First-principles data

intermediate 3 for the HF-mediated scission of the Si–N bond in SiF3–NHSiH3 (model cluster for SiNₓ) in water, 6 further explicit waters, etchant at 1 mol/L, associative path; at this point: adduct
functional: B3LYP-D4/C-PCM
Si-N distance (bond to the leaving group): 1.958 Å
Si-O distance (new bond): 1.836 Å
angle between the new bond and the bond to the leaving group: 89 degrees

vacant O site near the amorphous HfO2/monolayer WSe2 interface, distance to interface 1 = 2.5 Å, in a-HfO2, Hf coordination number 3
functional: HSE06+D3(BJ)
remark: one site in one model; a metastable level; this method missed its lab check; includes rebonding
vertical level above valence band of monolayer WSe2 (charge 0 to +1): 0.54 eV
relaxation energy after the vertical transition (charge 0 to +1): 1.01 eV
mass-weighted displacement ΔQ between the charge states (+1/0): 6.8 amu^½ Å